DFT results

crystal  space group  case  method  work function Φ [eV]
B2 ScAg  -  (111) facet, Ag termination above Sc  r2SCAN meta-GGA  3.52
ScPd2In4  P4/mmm  (100) surface, ending in ScPdIn2 over PdIn2  r2SCAN meta-GGA  4.09
CaLaBi6  P4/mmm  (001) surface, ending in half a plane of Bi over CaBi  r²SCAN+rVV10  4.25
hexagonal Al3 Ni1 Pd1 Rh1 Zr3  P-6  (10-10) facet, half a plane of Al termination above ZrNiAl, Al and Rh  r2SCAN meta-GGA  4.23
orthorhombic In1 N1 Ti4  Cmcm  (021) facet, half a plane of Ti termination above In  r2SCAN meta-GGA  3.91
orthorhombic C1 Ho1 Ru2 Si1  Cmcm  (112) facet, Ru termination above Si  r2SCAN meta-GGA  4.17
orthorhombic Au1 La2 Rh1  Amm2  (111) facet, Rh termination above La  r2SCAN meta-GGA  2.78
tetragonal Fe2 Si2 Zr1  I4/mmm  (001) facet, Zr termination above Si  r2SCAN meta-GGA  2.76